DFT results

Crystal; Symmetry; Case; Method; Remark; Result
AlN:Li,P (4.17 and 4.17 cat%, respectively), layered hexagonal structure with the layers fixed flat; -; zero external stress, random alloy modelled by one Al44Li2P2N48 SQS; r2SCAN+rVV10; -; "mean Bader charge of Al 2.53 e; mean Bader charge of Li 0.87 e; mean Bader charge of P 3.33 e; mean Bader charge of N -2.49 e"
3C polytype of SiC (F-43m) with indium substituting for 3.7% of the carbon at a dopant density of 1.8×10²¹ cm⁻³; -; neutral dopants arranged periodically, fixed undoped r2SCAN cell, without spin-orbit interaction; HSE06 on r2SCAN geometries; "not checked against measurements; dopant states pin the Fermi level, so the carrier count is an estimate"; "theoretical mean energy of the minority-spin In p level in the gap (above the valence band edge) 1.25 eV; theoretical bottom of the minority-spin In p level in the gap (above the valence band edge) 1.22 eV; theoretical top of the minority-spin In p level in the gap (above the valence band edge) 1.28 eV; filling of the minority-spin In p level in the gap 100 %; share on In of the minority-spin In p level in the gap 37 %"
α-cristobalite SiO2(101) with 4.9 single silanols per nm²; -; "reaction O-AlMe(OiPr)* + H2 → O-AlH(OiPr)* + CH4 (co-reactant's ligand exchange; following O-H* + AlMe2(OiPr) → O-AlMe(OiPr)* + CH4; the grafted Al is bonded to one O and one OH of the surface), 1.63 nm² cell"; RPBE//r2SCAN+rVV10; r2SCAN+rVV10 missed its lab check on barriers; "activation barrier (from the adsorbed state) 2.01 eV; transition-state energy (relative to the separated reactants) 2.06 eV; reverse barrier (from the adsorbed products) 2.26 eV; overall barrier (largest rise from any state to a later one, desorption included) 2.06 eV"
breaking of the In-N bond in a cluster model of InN, In(OH)2(H2O)-NHIn(OH)2(H2O), on reaction with HF2⁻ in the aqueous phase; -; 3 additional explicit H₂O, etchant at 1 mol L⁻¹, path starting with binding of the new group at the metal center; PBE0-D3(BJ)/SMD//B3LYP-D4; "this method missed its lab check; the metal has fewer neighbors than in many solids, so may react far more easily than its film; the metal may hold too few waters; ωB97M-V's barriers on metals are below measured ones; forms with a further bridge, which can be much lower, were left out"; "Gibbs energy barrier at 25 °C (largest rise from the reactants or any minimum reached first) 62.8 kJ/mol; log10 of the Eyring rate per bond in s⁻¹ (25 °C, 1 mol/L of etchant) 1.8"
H-terminated Ge(001)-(2×1) except at the reaction site; -; "reaction SiHCl3(g) → SiHCl2* + Cl* (dissociative adsorption; SiHCl2 goes to the Ge atom and Cl to the Sn atom) at neighbouring atoms of two dimers in one row (bare Ge and bare Sn), surface supercell of 2.56 nm²"; HSE06-D3(BJ)//r2SCAN+rVV10; r2SCAN+rVV10 missed its lab check on barriers; "activation barrier (from the adsorbed state) 0.45 eV; transition-state energy (relative to the separated reactants) -0.24 eV; reverse barrier 1.65 eV; overall barrier (largest rise from any state to a later one) 0.45 eV"
the reaction Al(CH3)2F* → Al(CH3)2* + F* on Al/Ru-terminated RuAl(110); -; -; harmonic transition-state theory on rev-vdW-DF2; this method missed its lab check on barriers; "log10 of the forward rate constant in s⁻¹ (200 °C) 5.5; log10 of the forward rate constant in s⁻¹ (300 °C) 6.9; log10 of the forward rate constant in s⁻¹ (400 °C) 7.8; log10 of the backward rate constant in s⁻¹ (300 °C, per site at unit coverages) 10.8; log10 of the reaction probability per collision from the gas (300 °C) 0.0"
MgZnO2 (Pmc21) with Al on 3.12% of the Mg sites (6.6×10²⁰ cm⁻³); -; ordered alloy, periodic array of neutral dopants, at the undoped r2SCAN lattice, no spin-orbit coupling; TASK on r2SCAN geometries; the same calculation in HSE06 missed its lab check; "theoretical change in the band gap (undoped host with as many electrons in jellium) -0.048 eV; rise of the absorption edge (undoped host with as many electrons in jellium) 0.652 eV; optical effective mass (undoped host with as many electrons in jellium) 0.456 m_e; unscreened plasma energy (undoped host with as many electrons in jellium) 1.41 eV"
a-GaZnO (Ga:Zn = 1:5); -; "O atom (neighbours Ga at 1.85 Å (which has 4 O), Zn at 1.93 Å (4 O), Zn at 2.08 Å (4 O); 2.67 Å from the defect) at interstitial H (charge -1; as H on metal; nearest metals Zn at 1.6 Å, Zn at 1.7 Å, Zn at 2.8 Å, Zn at 3.1 Å and Zn at 3.2 Å)"; HSE06 on r2SCAN geometries; "such values missed their lab check; a learned potential made the glass; usually not the lowest form at this charge; includes a lasting rearrangement of the glass"; "quadrupole coupling C_Q of ¹⁷O 5.49 MHz; field-gradient asymmetry η 0.75"
monoclinic HfO2(001) hydroxylated to 7.6 bridged OH groups/nm²; -; "F atom (in C4HF6; bonded to C; F-C 1.30 Å; one of 2 alike) of reacted hexafluorobutadiene (turned into C4HF6 (with H from the slab, on Hf and O)), adsorbed at an areal density of 0.95/nm²"; HSE06 ΔSCF on r2SCAN+rVV10 geometries; "its lab check passed, but had no case like this; other products may be lower"; core-level F 1s binding energy (from the vacuum level of the adsorbate-free surface, calibrated to one measured line) 694.21 eV
PtAl2; Fm-3m; interstitial O, having pushed one Pt off its site; RPBE + defect scattering theory; "not checked against measurements; less reliable, as a host atom has left its site; another form has nearly the same energy"; residual resistivity in the dilute limit 17.3 μΩ cm per at.%
Cu (copper); Fm-3m; V-N pair (V on Cu's site and interstitial N), supercell with 108 lattice sites; RPBE on rescaled r2SCAN geometries; not checked against measurements; binding energy (of the most stable configuration found, positive if they attract) 1.471 eV
(01-12) InF3; -; ligand transfer F* + Al(C2H5)3 → C2H5* + AlF(C2H5)2, which hands C2H5 to a top In atom (originally bonded to 6 F), cell area 1.17 nm²; rev-vdW-DF2//r2SCAN+rVV10; not checked against measurements; "adsorption energy before reaction (negative if bound) -2.16 eV; reaction energy (from the separated reactants to the separated products) -0.85 eV; reaction energy (from the separated reactants to the adsorbed products, before desorption) -2.27 eV; desorption energy of the gaseous product 1.42 eV; reaction energy (from the separated reactants to the separated products, in the surface's lowest form found) -0.90 eV"